Calculated properties

Q: What does ωB97X-D3(BJ) give for the TS of the silylation SiF4(g) + Si2Cl6(g) → SiCl3SiF3(g) + SiCl3F(g) (singlet PES)?
A: The magnitude of the imaginary frequency is 203 cm-1, the Si-Si distance (additional bond between the two reactants) is 2.97 Å, the Si-Si Mayer bond order (additional bond between the two reactants) is 0.15 and the total Hirshfeld charge on the first reactant's atoms is 0.03 e.

Q: What does transition-state theory with Eckart tunneling on PW6B95-D3(BJ)//ωB97X-D3(BJ) give for the gas-phase silylation Pt(CH3)2(cod) + Si2Cl6 → Pt(SiCl3)(CH3)(cod) + SiCl3CH3 (cod: 1,5-cyclooctadiene) (remark: not checked against measurements; part of the path wasn't followed, so the barrier may be higher)?
A: The log10 of the rate constant in cm³ molecule⁻¹ s⁻¹ (100 °C, high-pressure limit) is -32.1, the log10 of the rate constant in cm³ molecule⁻¹ s⁻¹ (200 °C, high-pressure limit) is -28.9, the log10 of the rate constant in cm³ molecule⁻¹ s⁻¹ (300 °C, high-pressure limit) is -26.7 and the log10 of the rate constant in cm³ molecule⁻¹ s⁻¹ (400 °C, high-pressure limit) is -25.2.

Q: What does RPBE at r2SCAN's lattice give for a N-on-Ga antisite (NGa) in hexagonal GaN (charge state +3, Cs symmetry)?
A: The bond length N-N (the shortest at the defect) is 1.340 Å.

Q: What does LAK on r2SCAN geometries give for an In atom (bonded to 4 O; 3.77 Å from the defect) at an O vacancy with one H 2.2 Å away (charge -1; as H on metal; the missing O was bonded to 1 In and 3 Zn; the metals nearest to the vacant site are Zn at 1.5 Å, In at 1.9 Å, Zn at 2.4 Å, Zn at 2.5 Å and Zn at 3.7 Å) in amorphous mixed oxide of indium, gallium and zinc in the atomic proportions 2:1:2 (remark: such values missed their lab check, which had only other elements; a learned potential made the glass; metals trap two of the electrons, and in HSE06 such forms are almost never as stable as charge +1)?
A: The quadrupole coupling C_Q of ¹¹⁵In is -241 MHz.

Q: What does HSE06 + one-dimensional multiphonon theory give for P replacing C complexed with P replacing Si (PC–PSi) in 4H-SiC (at the h site of C and the k site of Si, spin moment 1 μB in charge state +1 and 0 μB in charge state 0) (remark: one charge is never the lowest (negative U); from an extrapolated curve; near or past the s-wave limit, so it only shows fast capture; such values missed their lab check badly, and real capture can be far faster)?
A: The direct multiphonon capture cross-section at 300 K (electron capture at charge +1) is 2.2e-13 cm², the direct multiphonon capture cross-section at 150 K (electron capture at charge +1) is 4.4e-13 cm², the direct multiphonon capture cross-section at 450 K (electron capture at charge +1) is 1.4e-13 cm², the direct multiphonon capture coefficient at 300 K (electron capture at charge +1) is 4.3e-06 cm³/s and the activation energy of the capture cross-section near 300 K (electron capture at charge +1) is -0.03 eV.

Q: What does transition-state theory on rev-vdW-DF2//r2SCAN+rVV10 give for the reaction NH3(g) + C2H5* → NH2* + C2H6(g) (exchange with a surface group; the molecule's H atom bonds to the surface group's C atom, and the rest of the molecule stays on the surface) at a surface In atom on otherwise clean InN(10-10) (a neighbouring N bears H, 1.61 nm² cell) (remark: not checked against measurements; the barrier may be largely the molecule's release from another site)?
A: The log10 of the rate of crossing the barrier in s⁻¹ (from the gas at 1 Torr, per free site, 400 °C) is 1.1, the log10 of the rate of crossing the barrier in s⁻¹ (from the gas at 1 Torr, per free site, 550 °C) is 1.3, the log10 of the rate of crossing the barrier in s⁻¹ (from the gas at 1 Torr, per free site, 700 °C) is 1.5, the log10 of the rate constant of crossing the barrier in s⁻¹ (from the adsorbed state, 400 °C) is 2.3, the log10 of the rate constant of crossing the barrier in s⁻¹ (from the adsorbed state, 550 °C) is 4.3 and the log10 of the rate constant of crossing the barrier in s⁻¹ (from the adsorbed state, 700 °C) is 5.6.

Task: estimate the r2SCAN ΔSCF on r2SCAN+rVV10 geometries result for a Ta atom (in Cl4Ta; bonded to 4 Cl, and to 2 O of the surface) of reacted TaCl5 (split into Cl4Ta (on In and O) and Cl (on In)) on bare bixbyite In2O3(111) (coverage 0.56 per nm²) (remark: not checked against measurements; other products may be lower; less sure for a transition metal in a compound).
Answer: core-level Ta 4f7/2 binding-energy shift (relative to Ta bonded to 5 Cl in gaseous TaCl5) -2.38 eV, initial-state part of the Ta 4f7/2 shift (relative to Ta bonded to 5 Cl in gaseous TaCl5) -1.36 eV and final-state (screening) part of the Ta 4f7/2 shift (relative to Ta bonded to 5 Cl in gaseous TaCl5) -1.02 eV

Q: What does HSE06 on r2SCAN geometries give for an O atom (bonded to 3 In; 2.66 Å from the defect) at an O vacancy with one H 3.6 Å away (charge -1; as H on metal; the missing O was bonded to 3 In and 1 Zn; the metals nearest to the vacant site are In at 1.7 Å, In at 2.0 Å, In at 2.3 Å, In at 3.5 Å and In at 3.9 Å) in amorphous mixed oxide of indium, gallium and zinc in the atomic proportions 10:1:1 (remark: such values missed their lab check; a learned potential made the glass; it may ionize in a larger cell; metals trap two of the electrons, and in HSE06 such forms are almost never as stable as charge +1)?
A: The quadrupole coupling C_Q of ¹⁷O is 5.36 MHz.

Task: estimate the r2SCAN ΔSCF on r2SCAN+rVV10 geometries result for a C atom (bonded to 3 H and C; one of 2 alike) of intact adsorbed Hf(MeCp)2Me(OMe) on monoclinic ZrO2(-111) hydroxylated to 4.5 bridged OH groups/nm² (at a coverage of 0.75/nm²) (remark: not checked against measurements).
Answer: core-level C 1s binding-energy shift (relative to C bonded to 3 H and C in gaseous Hf(MeCp)2Me(OMe)) -0.72 eV, initial-state part of the C 1s shift (relative to C bonded to 3 H and C in gaseous Hf(MeCp)2Me(OMe)) 0.42 eV and final-state (screening) part of the C 1s shift (relative to C bonded to 3 H and C in gaseous Hf(MeCp)2Me(OMe)) -1.14 eV

Q: What does ωB97X-D3(BJ) give for the gas-phase ligand exchange Al(CH3)2Cl + Si(CH3)3(N(CH3)2) → Al(N(CH3)2)(CH3)2 + SiCl(CH3)3?
A: The reaction entropy at 298 K and 1 bar is -18.4 J/(mol K) and the zero-point contribution to the reaction enthalpy is 0.8 kJ/mol.

Task: estimate the HSE06 hybrid DFT result for a Si atom (bonded to 3 O at 1.63 to 1.64 Å and 1 N at 1.70 Å; bonded to the added N; 5.7 Å into the amorphous SiO2 from the other interface) at an O vacancy with added NH (charge 0; 6.3 Å into the amorphous SiO2 from the interface) in a stack of amorphous SiO2 on amorphous InGaZnO4 (model 2) (remark: one small model of the interface).
Answer: intrinsic-atomic-orbital (IAO) charge of Si (ground state) 1.78 e

Q: What does G0W0@ωB97X-D3(BJ)//ωB97X-D3(BJ) give for gaseous NiMe (name: methylnickel) (remark: not checked against measurements)?
A: The binding energy of occupied level 1 (counted from the highest, with levels of like energy grouped) is 7.6 eV, the binding energy of occupied level 2 (counted from the highest, with levels of like energy grouped) is 8.3 eV, the binding energy of occupied level 3 (counted from the highest, with levels of like energy grouped) is 8.9 eV, the binding energy of occupied level 4 (counted from the highest, with levels of like energy grouped) is 9.9 eV, the binding energy of occupied level 5 (counted from the highest, with levels of like energy grouped) is 10.0 eV and the binding energy of occupied level 6 (counted from the highest, with levels of like energy grouped) is 10.6 eV.

Q: What does r2SCAN on HSE06 geometries give for Cr replacing Mg (CrMg) in B1 MgO (charge +2, spin 1, about C2h symmetry, nucleus: O with 6 Mg at 2.09 to 2.12 Å, 3.62 Å from the atom with the most spin, mean of 4 alike)?
A: The quadrupole coupling eQVzz/h of ¹⁷O is -0.14 MHz and the net spin on the atom (in its Voronoi cell) is -0.002 electrons.

Q: What does PBE0-D3(BJ)/SMD//B3LYP-D4 give for the aqueous oxidation of the Si-H bond of SiH(SiH3)2-H (a cluster model of silicon) by H2O2 (6 further explicit waters, etchant at 1 mol/L, multistep oxidation) (remark: this method missed its lab check; the change with temperature is unreliable)?
A: The log10 of the Eyring rate per bond in s⁻¹ (80 °C, 1 mol/L of etchant) is -8.1.

Q: What does transition-state theory with Eckart tunneling on r2SCAN-D4//ωB97X-D3(BJ) give for the gas-phase protolysis MoCl3F + HF → MoCl2F2 + HCl (remark: the same calculation in ωB97M-V missed its lab check on rates)?
A: The log10 of the rate constant in cm³ molecule⁻¹ s⁻¹ (100 °C, high-pressure limit) is -18.0, the log10 of the rate constant in cm³ molecule⁻¹ s⁻¹ (200 °C, high-pressure limit) is -16.9, the log10 of the rate constant in cm³ molecule⁻¹ s⁻¹ (300 °C, high-pressure limit) is -16.2 and the log10 of the rate constant in cm³ molecule⁻¹ s⁻¹ (400 °C, high-pressure limit) is -15.6.

Task: estimate the r2SCAN meta-GGA result for Sb at an W site in a-W4N (mean value over the sites sampled) (remark: not checked against measurements; a learned potential made the glass).
Answer: substitution energy (against bulk Sb and bulk W) 1.18 eV